ZnBe3O4 (I-42m) was studied in r²SCAN, where its LTC in the direction of easiest heat flow at 300 K from the phonon Boltzmann equation at the r2SCAN level equals 41.07 W/(m·K). CuInTeS (I212121) was studied in r²SCAN, where its LTC in the direction of easiest heat flow at 300 K from the phonon Boltzmann equation at the r2SCAN level equals 5.76 W/(m·K). monoclinic Mg<sub>2</sub>SbN<sub>3</sub> (C2/m) (temperature: 300, grain: 20) was studied in r²SCAN, where its LTC in the direction of easiest heat flow at 300 K from the phonon Boltzmann equation at the r2SCAN level equals 15.10 W/(m·K), its isotopically pure average lattice thermal conductivity at 300 K (r2SCAN, BTE) equals 14.33 W/(m·K), its proportion of heat-carrying phonon scattering due to four-phonon interactions in an r2SCAN BTE calculation at 300 K equals 3.8 %, its phonon mean free path at 50% cumulative lattice thermal conductivity at 300 K (BTE, r2SCAN) equals 89.5 nm, its lattice contribution to the thermal conductivity along a at 300 K (Boltzmann transport, r2SCAN functional) equals 15.09 W/(m·K) and its κ<sub>lat</sub>,b (300 K, BTE, r2SCAN) equals 14.47 W/(m·K). Within r2SCAN+rVV10, tetragonal AgHg<sub>2</sub>AlTe<sub>4</sub> (I-42m) is found to have a LTC in the direction of easiest heat flow at 300 K from the phonon Boltzmann equation at the r2SCAN level of 0.59 W/(m·K). tetragonal Na<sub>2</sub>Zn<sub>2</sub>O<sub>3</sub> (P4<sub>3</sub>2<sub>1</sub>2) was studied in r²SCAN, where its LTC in the direction of easiest heat flow at 300 K from the phonon Boltzmann equation at the r2SCAN level equals 3.69 W/(m·K). tetragonal Ga<sub>4</sub>SnSb<sub>2</sub>Te (I-4) (temperature: 300) was studied in r2SCAN+rVV10, where its LTC in the direction of easiest heat flow at 300 K from the phonon Boltzmann equation at the r2SCAN level equals 13.18 W/(m·K), its isotopically pure average lattice thermal conductivity at 300 K (r2SCAN, BTE) equals 13.17 W/(m·K), its proportion of heat-carrying phonon scattering due to four-phonon interactions in an r2SCAN BTE calculation at 300 K equals 12.0 %, its phonon mean free path at 50% cumulative lattice thermal conductivity at 300 K (BTE, r2SCAN) equals 157.6 nm, its lattice contribution to the thermal conductivity along a at 300 K (Boltzmann transport, r2SCAN functional) equals 13.18 W/(m·K) and its κ<sub>lat</sub>,b (300 K, BTE, r2SCAN) equals 13.18 W/(m·K). Within r2SCAN+rVV10, tetragonal CuGaGeTe<sub>4</sub> (I-4) is found to have a LTC in the direction of easiest heat flow at 300 K from the phonon Boltzmann equation at the r2SCAN level of 5.12 W/(m·K). Within r2SCAN+rVV10, monoclinic ordered SnTe<sub>0.25</sub>Se<sub>0.75</sub> (Pm) is found to have a LTC in the direction of easiest heat flow at 300 K from the phonon Boltzmann equation at the r2SCAN level of 2.23 W/(m·K). Within r²SCAN, Y3InS6 (Pnnm) is found to have a LTC in the direction of easiest heat flow at 300 K from the phonon Boltzmann equation at the r2SCAN level of 2.63 W/(m·K). Within r²SCAN, orthorhombic ZnBe<sub>2</sub>Te<sub>3</sub> (Imm2) (temperature: 300) is found to have a LTC in the direction of easiest heat flow at 300 K from the phonon Boltzmann equation at the r2SCAN level of 24.34 W/(m·K), an isotopically pure average lattice thermal conductivity at 300 K (r2SCAN, BTE) of 22.80 W/(m·K), a proportion of heat-carrying phonon scattering due to four-phonon interactions in an r2SCAN BTE calculation at 300 K of 7.8 %, a phonon mean free path at 50% cumulative lattice thermal conductivity at 300 K (BTE, r2SCAN) of 153.8 nm, a lattice contribution to the thermal conductivity along a at 300 K (Boltzmann transport, r2SCAN functional) of 18.23 W/(m·K) and a κ<sub>lat</sub>,b (300 K, BTE, r2SCAN) of 24.34 W/(m·K). Within r²SCAN, ZnAl2GeN4 (Pmn21) (temperature: 300) is found to have a LTC in the direction of easiest heat flow at 300 K from the phonon Boltzmann equation at the r2SCAN level of 77.98 W/(m·K), an isotopically pure average lattice thermal conductivity at 300 K (r2SCAN, BTE) of 78.56 W/(m·K), a proportion of heat-carrying phonon scattering due to four-phonon interactions in an r2SCAN BTE calculation at 300 K of 2.9 %, a phonon mean free path at 50% cumulative lattice thermal conductivity at 300 K (BTE, r2SCAN) of 619.4 nm, a lattice contribution to the thermal conductivity along a at 300 K (Boltzmann transport, r2SCAN functional) of 76.88 W/(m·K) and a κ<sub>lat</sub>,b (300 K, BTE, r2SCAN) of 65.55 W/(m·K). Within r²SCAN, triclinic Li<sub>3</sub>MoO<sub>4</sub> (P-1) (temperature: 300) is found to have a LTC in the direction of easiest heat flow at 300 K from the phonon Boltzmann equation at the r2SCAN level of 5.19 W/(m·K), an isotopically pure average lattice thermal conductivity at 300 K (r2SCAN, BTE) of 4.35 W/(m·K), a proportion of heat-carrying phonon scattering due to four-phonon interactions in an r2SCAN BTE calculation at 300 K of 11.1 %, a phonon mean free path at 50% cumulative lattice thermal conductivity at 300 K (BTE, r2SCAN) of 19.7 nm, a lattice contribution to the thermal conductivity along a at 300 K (Boltzmann transport, r2SCAN functional) of 3.80 W/(m·K) and a κ<sub>lat</sub>,b (300 K, BTE, r2SCAN) of 4.28 W/(m·K). Hg2ZnS3 (Cc) (temperature: 300) was studied in r2SCAN+rVV10, where its LTC in the direction of easiest heat flow at 300 K from the phonon Boltzmann equation at the r2SCAN level equals 0.68 W/(m·K), its isotopically pure average lattice thermal conductivity at 300 K (r2SCAN, BTE) equals 0.51 W/(m·K), its proportion of heat-carrying phonon scattering due to four-phonon interactions in an r2SCAN BTE calculation at 300 K equals 35.7 %, its phonon mean free path at 50% cumulative lattice thermal conductivity at 300 K (BTE, r2SCAN) equals 5.1 nm, its lattice contribution to the thermal conductivity along a at 300 K (Boltzmann transport, r2SCAN functional) equals 0.45 W/(m·K) and its κ<sub>lat</sub>,b (300 K, BTE, r2SCAN) equals 0.39 W/(m·K). trigonal AgSbTeO<sub>6</sub> (P-31c) was studied in r²SCAN, where its LTC in the direction of easiest heat flow at 300 K from the phonon Boltzmann equation at the r2SCAN level equals 5.67 W/(m·K). Within r²SCAN, BeSiAsP (Cc) is found to have a LTC in the direction of easiest heat flow at 300 K from the phonon Boltzmann equation at the r2SCAN level of 80.00 W/(m·K). rhombohedral Nd<sub>3</sub>ScO<sub>6</sub> (R-3) was studied in r²SCAN, where its LTC in the direction of easiest heat flow at 300 K from the phonon Boltzmann equation at the r2SCAN level equals 8.69 W/(m·K). Within r²SCAN, Na2Te4O9 (P-1) is found to have a LTC in the direction of easiest heat flow at 300 K from the phonon Boltzmann equation at the r2SCAN level of 1.88 W/(m·K). Within r²SCAN, rhombohedral PbLa<sub>3</sub>O<sub>6</sub> (R-3) is found to have a LTC in the direction of easiest heat flow at 300 K from the phonon Boltzmann equation at the r2SCAN level of 2.44 W/(m·K). orthorhombic Mg<sub>2</sub>InPN<sub>4</sub> (Pmn2<sub>1</sub>) was studied in r²SCAN, where its LTC in the direction of easiest heat flow at 300 K from the phonon Boltzmann equation at the r2SCAN level equals 33.75 W/(m·K). Within r2SCAN+rVV10, LiInTeS (I212121) is found to have a LTC in the direction of easiest heat flow at 300 K from the phonon Boltzmann equation at the r2SCAN level of 5.18 W/(m·K). Within r2SCAN+rVV10, monoclinic CdGa<sub>4</sub>As<sub>4</sub>S (Cm) (temperature: 300) is found to have a LTC in the direction of easiest heat flow at 300 K from the phonon Boltzmann equation at the r2SCAN level of 15.20 W/(m·K), an isotopically pure average lattice thermal conductivity at 300 K (r2SCAN, BTE) of 12.56 W/(m·K), a proportion of heat-carrying phonon scattering due to four-phonon interactions in an r2SCAN BTE calculation at 300 K of 12.0 %, a phonon mean free path at 50% cumulative lattice thermal conductivity at 300 K (BTE, r2SCAN) of 211.9 nm, a lattice contribution to the thermal conductivity along a at 300 K (Boltzmann transport, r2SCAN functional) of 11.14 W/(m·K) and a κ<sub>lat</sub>,b (300 K, BTE, r2SCAN) of 15.20 W/(m·K). orthorhombic Mg<sub>2</sub>AsN<sub>3</sub> (Cmc2<sub>1</sub>) (temperature: 300, grain: 40) was studied in r²SCAN, where its LTC in the direction of easiest heat flow at 300 K from the phonon Boltzmann equation at the r2SCAN level equals 49.04 W/(m·K), its isotopically pure average lattice thermal conductivity at 300 K (r2SCAN, BTE) equals 44.46 W/(m·K), its proportion of heat-carrying phonon scattering due to four-phonon interactions in an r2SCAN BTE calculation at 300 K equals 2.3 %, its phonon mean free path at 50% cumulative lattice thermal conductivity at 300 K (BTE, r2SCAN) equals 136.8 nm, its lattice contribution to the thermal conductivity along a at 300 K (Boltzmann transport, r2SCAN functional) equals 39.52 W/(m·K) and its κ<sub>lat</sub>,b (300 K, BTE, r2SCAN) equals 41.17 W/(m·K). Within r²SCAN, orthorhombic YWB<sub>4</sub> (Pbam) is found to have a LTC in the direction of easiest heat flow at 300 K from the phonon Boltzmann equation at the r2SCAN level of 54.17 W/(m·K). Within r²SCAN, Zn2TeSe (R3m) is found to have a LTC in the direction of easiest heat flow at 300 K from the phonon Boltzmann equation at the r2SCAN level of 11.47 W/(m·K). triclinic Sr<sub>2</sub>La<sub>2</sub>MgSn<sub>3</sub>O<sub>12</sub> (P1) was studied in r²SCAN, where its LTC in the direction of easiest heat flow at 300 K from the phonon Boltzmann equation at the r2SCAN level equals 4.34 W/(m·K). Within r²SCAN, rhombohedral Ce<sub>6</sub>WO<sub>12</sub> (R-3) (temperature: 300) (remark: without scattering by electrons or spins) is found to have a LTC in the direction of easiest heat flow at 300 K from the phonon Boltzmann equation at the r2SCAN level of 4.32 W/(m·K), an isotopically pure average lattice thermal conductivity at 300 K (r2SCAN, BTE) of 3.75 W/(m·K), a lattice contribution to the thermal conductivity along a at 300 K (Boltzmann transport, r2SCAN functional) of 3.46 W/(m·K), a κ<sub>lat</sub>,b (300 K, BTE, r2SCAN) of 3.46 W/(m·K) and a lattice thermal conductivity κ<sub>L</sub> in the c direction at 300 K from the phonon BTE with the r2SCAN functional of 4.32 W/(m·K). tetragonal Li<sub>2</sub>ZnSiTe<sub>4</sub> (I-42m) was studied in r²SCAN, where its LTC in the direction of easiest heat flow at 300 K from the phonon Boltzmann equation at the r2SCAN level equals 6.93 W/(m·K). Within r²SCAN, Zr3SnO8 (P1) (temperature: 300, grain: 20) is found to have a LTC in the direction of easiest heat flow at 300 K from the phonon Boltzmann equation at the r2SCAN level of 7.54 W/(m·K), an isotopically pure average lattice thermal conductivity at 300 K (r2SCAN, BTE) of 6.80 W/(m·K), a proportion of heat-carrying phonon scattering due to four-phonon interactions in an r2SCAN BTE calculation at 300 K of 4.1 %, a phonon mean free path at 50% cumulative lattice thermal conductivity at 300 K (BTE, r2SCAN) of 34.5 nm, a lattice contribution to the thermal conductivity along a at 300 K (Boltzmann transport, r2SCAN functional) of 7.44 W/(m·K) and a κ<sub>lat</sub>,b (300 K, BTE, r2SCAN) of 6.69 W/(m·K). monoclinic LiYSiO<sub>4</sub> (P2<sub>1</sub>/c) was studied in r²SCAN, where its LTC in the direction of easiest heat flow at 300 K from the phonon Boltzmann equation at the r2SCAN level equals 8.06 W/(m·K). NaZn2AlS4 (Pmn21) (temperature: 300) was studied in r2SCAN+rVV10, where its LTC in the direction of easiest heat flow at 300 K from the phonon Boltzmann equation at the r2SCAN level equals 5.17 W/(m·K), its isotopically pure average lattice thermal conductivity at 300 K (r2SCAN, BTE) equals 4.44 W/(m·K), its proportion of heat-carrying phonon scattering due to four-phonon interactions in an r2SCAN BTE calculation at 300 K equals 12.3 %, its phonon mean free path at 50% cumulative lattice thermal conductivity at 300 K (BTE, r2SCAN) equals 86.2 nm, its lattice contribution to the thermal conductivity along a at 300 K (Boltzmann transport, r2SCAN functional) equals 5.17 W/(m·K) and its κ<sub>lat</sub>,b (300 K, BTE, r2SCAN) equals 3.62 W/(m·K). Within r²SCAN, Cu2ZnSiSe4 (I-42m) is found to have a LTC in the direction of easiest heat flow at 300 K from the phonon Boltzmann equation at the r2SCAN level of 5.85 W/(m·K). hexagonal actinium mononitride (P6<sub>3</sub>mc) was studied in r²SCAN, where its LTC in the direction of easiest heat flow at 300 K from the phonon Boltzmann equation at the r2SCAN level equals 31.66 W/(m·K) and its increase in κ<sub>L</sub> from natural abundance to isotopically pure at 300 K in r2SCAN equals 0.1 %.